DFT results

Compound; System; Method; Remark; Result
parallel bilayer of CdI2-type CaCl2 on InSe in AbbA CaB stacking; stacking order: bottom → top, anions: uppercase, in-plane lattices: strained to match; LDA; not checked against measurements; "energy measured from the AbbA BcA stacking sequence -7.59 meV per unit cell; vdW gap d_vdW (atomic plane to atomic plane) 2.843 Å; electrostatic potential difference (vacuum above minus vacuum below) 64.4 mV; interlayer shear phonon frequency with the layers treated as rigid 21.2 cm⁻¹; rigid-layer compressional mode frequency 33.5 cm⁻¹"
parallel bilayer of CdI2-type PbCl2 on InSe in AbbA AbC stacking; stacking order: bottom → top, anions: uppercase, in-plane lattices: strained to match; rev-vdW-DF2; "not checked against measurements; sensitive to the choice of valence shells"; "energy measured from the AbbA BcA stacking sequence 72.32 meV per unit cell; vdW gap d_vdW (atomic plane to atomic plane) 3.704 Å"
parallel bilayer of ZrS2 on GaSe in AbbA AbC stacking; stacking order: bottom → top, anions: uppercase, in-plane lattices: strained to match; r2SCAN+rVV10; not checked against measurements; "energy measured from the AbbA BcA stacking sequence 69.37 meV per unit cell; vdW gap d_vdW (atomic plane to atomic plane) 3.731 Å; electrostatic potential difference (vacuum above minus vacuum below) -140.8 mV"
a parallel bilayer of CdBr2 on InSe in AbbA CaB stacking; sites lettered from the bottom, anions in capitals, strained to a common lattice; LDA; not checked against measurements; "energy measured from the AbbA BcA stacking sequence 0.63 meV per unit cell; vdW gap d_vdW (atomic plane to atomic plane) 2.971 Å; electrostatic potential difference (vacuum above minus vacuum below) 103.5 mV; interlayer shear phonon frequency with the layers treated as rigid 13.8 cm⁻¹; rigid-layer compressional mode frequency 24.8 cm⁻¹"
parallel bilayer of HfSe2 on GaSe with its upper layer shifted 5/12 of the cell's long diagonal from AbbA AbC stacking; sites lettered from the bottom, anions in capitals, strained to a common lattice, AbbA BcA is at 1/3; r2SCAN+rVV10; not checked against measurements; "energy measured from the AbbA BcA stacking sequence 9.56 meV per unit cell; vdW gap d_vdW (atomic plane to atomic plane) 3.279 Å; electrostatic potential difference (vacuum above minus vacuum below) -50.3 mV"
parallel bilayer of SnS2 on GaS midway between AbbA BcA and AbbA CaB stacking; stacking order: bottom → top, anions: uppercase, in-plane lattices: strained to match; optB86b-vdW; "not checked against measurements; sensitive to the choice of valence shells"; "energy measured from the AbbA BcA stacking sequence 15.69 meV per unit cell; vdW gap d_vdW (atomic plane to atomic plane) 3.181 Å"
parallel bilayer of SnS2 on GaSe in AbbA AbC stacking; stacking order: bottom → top, anions: uppercase, in-plane lattices: strained to match; LDA; not checked against measurements; "energy measured from the AbbA BcA stacking sequence 70.61 meV per unit cell; vdW gap d_vdW (atomic plane to atomic plane) 3.721 Å; electrostatic potential difference (vacuum above minus vacuum below) -39.9 mV"